Simulation summary

Task: estimate the PET-OMat-S (machine-learned potential) result for Co5NiCu10 (Amm2).
Answer: polycrystalline shear wave velocity 2.568 km s⁻¹ and Debye temperature Θ$_D$ from the average sound velocity 380.4 K

Task: estimate the DFT (PBEsol) result for ordered Ca$_3$Si$_{0.5}$Ge$_{0.5}$N$_3$ (R3).
Answer: formation energy from the elements -1.1 eV per atom

Task: estimate the DFT-LDA result for a neutral S vacancy (next to 1 Nb and 2 Ta) in Ta2NbMoS8 (Pmm2) (24-atom cell).
Answer: density of states within about 0.4 eV of the Fermi energy 0.413 states/eV per atom

Q: What does MS-B86bl give for a thin (100)-oriented layer of TiWTa$_2$C$_4$ (about 9 Å thick, with Hf for the outermost Ti)?
A: The density of states within about 0.2 eV of the Fermi energy is 0.391 states/eV per atom.

Q: What does DFT (r2SCAN) give for the (100) surface of Ti2Au3 (P4/nmm) (6.7 Å film)?
A: The magnetic moment is 0.2 Bohr magnetons per atom.

Task: estimate the hybrid DFT (HSE06) result for Sr2Ir3Rh (R-3m).
Answer: density of states within about 0.4 eV of the Fermi energy 0.581 states/eV per atom

Task: estimate the DFT-LDA result for the (110) ZnCaBa surface (P4/mmm) (8.2 Å film).
Answer: E$_{surf}$ 0.8 J m⁻²

Q: What does DFT (r2SCAN) give for As$_\text{S}$ in HgMnC$_4$N$_4$S$_4$ (I$\bar{4}$) (1 in 8)?
A: The net magnetic moment of the simulation cell (spin only) is 11 Bohr magnetons and the largest on-site spin moment is 4.118 Bohr magnetons.

Q: What does SevenNet-0 (machine-learned potential) give for Pd$_2$Co$_8$Fe$_3$ (C2/m)?
A: The incompressibility is 184 GPa.

Q: What does DFT (r2SCAN) give for ordered Si$_{0.5}$Sn$_{0.5}$ (P6$_3$mc)?
A: The unit cell dimension a is 4.236 Å, the unit-cell parameter c is 6.991 Å, the density ρ is 4.487 g/cc, the average nearest-neighbor distance is 2.600 Å and the smallest separation between two non-hydrogen atoms is 2.600 Å.

Task: estimate the DFT (r2SCAN) result for Sn$_4$IrRuCa$_2$ (Pm).
Answer: average volume per atom 22 A^3/atom

Task: estimate the SOGGA result for NiCaSrSi$_3$ (P$\bar{6}$2m) (remark: doubtful: it includes the strain energy of another functional's geometry).
Answer: formation energy from the elements -0.6 eV per atom

Q: What does SevenNet-l3i5 (machine-learned potential) give for F$_\text{O}$ in Bi$_2$Sr$_5$O$_2$ (P4/mmm) (1 in 8)?
A: The substitution energy E$_{sub}$ is -0.5 eV.

Q: What does vdW-DF-cx give for neutral v$_\text{Br}$ in VRb$_2$Cl$_5$Br (I4mm) (36-atom cell, from the pure elements) (remark: doubtful: it includes the strain energy of another functional's geometry)?
A: The E$_{form}$ is 1.8 eV.

Task: estimate the rev-vdW-DF2 result for a nanosheet of PtSSe (P$\bar{3}$m1) (1 layer) (remark: doubtful).
Answer: ionization energy 6.5 eV

Q: What does DFT (r2SCAN) give for the (100) surface of SrS$_3$ (strontium trisulfide) (P$\bar{4}$2$_1$m) (16.6 Å film)?
A: The E$_{surf}$ is 0.4 J m⁻².

Q: What does r2SCAN+SOC give for the (010) surface of Y5ZrSb6 (C2/m) (19.3 Å film)?
A: The density of states within about 0.2 eV of the Fermi energy is 0.263 states/eV per atom.

Q: What does hybrid DFT (HSE06) give for Pb$_\text{Bi}$ in BiNi$_2$ZrSc$_4$ (Fmmm) (1 in 4)?
A: The substitution energy E$_{sub}$ is 0.6 eV.

Task: estimate the hybrid DFT (HSE06) result for neutral v$_\text{V}$ (next to 2 Rh and 6 V) in RhV$_7$ (Im$\bar{3}$m) (32-atom cell).
Answer: density of states within about 0.4 eV of the Fermi energy 0.820 states/eV per atom

Task: estimate the r2SCAN+SOC result for Sn$_3$Pd$_4$Mg$_2$ (C2/m) (remark: doubtful: it includes the strain energy of another functional's geometry).
Answer: formation energy from the elements -0.6 eV per atom

Q: What does DFT (r2SCAN) give for neutral v$_\text{O}$ (site 8 of 8) in VTi$_2$HfO$_8$ (Cm) (36-atom cell, from the pure elements)?
A: The E$_{form}$ is 3.6 eV.

Task: estimate the DFT (PBEsol) result for Cd3ZnS3Te (P3m1) (remark: without LO-TO splitting).
Answer: maximum zone-center phonon frequency (no LO-TO splitting) 315 cm^-1

Q: What does DFT (r2SCAN) give for neutral V$_\text{O}$ (next to 1 Ge and 2 Hf) in TiHf$_2$GeO$_8$ (P2/m) (24-atom cell, from the pure elements) (remark: doubtful)?
A: The E$_{form}$ is 5.4 eV.

Q: What does hybrid DFT (HSE06) give for AlNb$_4$GeC$_2$ (P$\bar{6}$m2)?
A: The incompressibility is 201 GPa.

Task: estimate the hybrid DFT (HSE06) result for Sn$_2$Rh$_2$YMg (C2/m).
Answer: density of states within about 0.4 eV of the Fermi energy 0.384 states/eV per atom

Task: estimate the PBEsol+DMFT result for paramontroseite vanadium dioxide.
Answer: maximum long-time d-shell magnetic moment in the paramagnetic phase 0.706 Bohr magnetons, largest instantaneous d-electron local moment 1.587 Bohr magnetons and m*/m$_{band}$ 2.102

Task: estimate the hybrid DFT (HSE06) result for Sn substituting for Sb in Sr2PtNSb (P4/mmm) (1 in 6).
Answer: substitution energy E$_{sub}$ 1.1 eV

Task: estimate the DFT (r2SCAN) result for the (001) Zr$_5$Se$_4$ surface (I4/m) (5.4 Å film).
Answer: density of states within about 0.2 eV of the Fermi energy 0.649 states/eV per atom

Task: estimate the vdW-DF-cx result for AlScYLaO$_6$ (R3).
Answer: formation energy from the elements -3.6 eV per atom

Q: What does DFT (r2SCAN) give for Sn$_\text{Sb}$ in ordered Sc$_2$As$_{0.5}$Sb$_{0.5}$Bi (P2/m) (1 in 4)?
A: The substitution energy E$_{sub}$ is 1.2 eV.

Q: What does DFT (PBEsol) give for HfTiNb2Co2Si4 (Cm)?
A: The calculated E$_g$ is 0.0 eV.

Task: estimate the WC result for the (0001) surface of trigonal Te (P3121) (4.0 Å film) (remark: doubtful).
Answer: WF 4.0 eV
In experiments on Te (hexagonal, P3121), the work function is 4.95 eV.